DFT results

monoclinic TiNbMoSi6 in P2 by r2SCAN => formation energy per atom -0.50 eV atom⁻¹